First-principles data

r²SCAN+U gives Li6VCl8 [Fm-3m] a nearest neighbours (V–Cl) of 2.49 Å and a nearest neighbours (Li–Cl) of 2.57 Å.
r²SCAN predicts that PuIr3B2 [P6/mmm] has a nearest neighbours (Ir–B) of 2.19 Å and a nearest neighbours (Pu–Pu) of 2.89 Å.
r²SCAN predicts that monoclinic GeO$_4$Ti [P2$_1$/c, #14] has a nearest neighbours (Ge–O) of 1.87 Å and a nearest neighbours (Ti–O) of 1.94 Å.
r²SCAN predicts that tetragonal BN$_3$Sr$_3$ [P4/mmm, #123] has a nearest neighbours (B–N) of 1.35 Å and a nearest neighbours (Sr–N) of 2.40 Å.
r²SCAN gives triclinic ordered Hf$_{0.875}$Ti$_{0.125}$O$_2$ [P$\bar{1}$, #2] a nearest neighbours (Ti–O) of 1.88 Å and a nearest neighbours (Hf–O) of 2.01 Å.
r²SCAN+rVV10 gives tetragonal Cu$_2$GaInTe$_4$ [I$\bar{4}$2m, #121] a nearest neighbours (Cu–Te) of 2.56 Å, a nearest neighbours (Ga–Te) of 2.64 Å and a nearest neighbours (In–Te) of 2.81 Å.
r²SCAN gives Cu2AuPS4 [I-42m] a nearest neighbours (P–S) of 2.09 Å, a nearest neighbours (Cu–S) of 2.29 Å and a nearest neighbours (Au–S) of 2.50 Å.
r²SCAN+rVV10 gives monoclinic Se$_3$Ta [P2$_1$/m, #11] a nearest neighbours (Se–Se) of 2.39 Å and a nearest neighbours (Ta–Se) of 2.62 Å.
r²SCAN+U predicts that Ba2V2O5 [P4/mmm] has a nearest neighbours (V–O) of 1.94 Å and a nearest neighbours (Ba–O) of 2.75 Å.
r²SCAN+rVV10 gives monoclinic CsHPSe$_3$ [C2/m, #12] a nearest neighbours (H–Se) of 1.77 Å, a nearest neighbours (P–Se) of 2.14 Å and a nearest neighbours (Cs–Se) of 3.73 Å.
r²SCAN+rVV10 gives rhombohedral NaSe$_2$Y [R$\bar{3}$m, #166] a nearest neighbours (Y–Se) of 2.86 Å and a nearest neighbours (Na–Se) of 3.00 Å.
r²SCAN predicts that cubic F$_3$Sc has a nearest neighbours (Sc–F) of 2.02 Å.
r²SCAN gives hexagonal BH$_3$Mg$_3$O$_6$ [P6$_3$/m, #176] a nearest neighbours (H–O) of 0.96 Å, a nearest neighbours (B–O) of 1.39 Å and a nearest neighbours (Mg–O) of 2.05 Å.
r²SCAN predicts that α-AlH$_6$Li$_3$ has a nearest neighbours (Al–H) of 1.73 Å and a nearest neighbours (Li–H) of 1.89 Å.
r²SCAN+rVV10 predicts that orthorhombic BiS$_3$Sb [Pnma, #62] has a nearest neighbours (Sb–S) of 2.50 Å and a nearest neighbours (Bi–S) of 2.67 Å.
r²SCAN+rVV10 gives 6R-S$_2$Ta [R3m, #160] a nearest neighbours (Ta–S) of 2.46 Å.
r²SCAN predicts that Na2SrP4O12 [P4/nbm] has a nearest neighbours (P–O) of 1.48 Å, a nearest neighbours (Na–O) of 2.32 Å and a nearest neighbours (Sr–O) of 2.57 Å.
r²SCAN gives rhombohedral AuClO [R$\bar{3}$, #148] a nearest neighbours (Au–O) of 2.00 Å and a nearest neighbours (Au–Cl) of 2.25 Å.
r²SCAN gives Sb2O(SO4)2 [P41212] a nearest neighbours (S–O) of 1.46 Å and a nearest neighbours (Sb–O) of 1.92 Å.
r²SCAN+rVV10 gives monoclinic MoS$_8$V$_3$ [Cm, #8] a nearest neighbours (V–S) of 2.34 Å and a nearest neighbours (Mo–S) of 2.39 Å.
r²SCAN gives KLiTiF6 [P312] a nearest neighbours (Ti–F) of 1.87 Å, a nearest neighbours (Li–F) of 2.02 Å and a nearest neighbours (K–F) of 2.65 Å.
r²SCAN predicts that monoclinic InLiO$_7$P$_2$ [P2$_1$, #4] has a nearest neighbours (P–O) of 1.51 Å, a nearest neighbours (Li–O) of 1.97 Å and a nearest neighbours (In–O) of 2.10 Å.
r²SCAN+U gives pyrochlore F$_3$Fe a nearest neighbours (Fe–F) of 1.94 Å.
r²SCAN predicts that LiCa3OsO6 [R-3c] has a nearest neighbours (Os–O) of 1.96 Å, a nearest neighbours (Li–O) of 2.22 Å and a nearest neighbours (Ca–O) of 2.31 Å.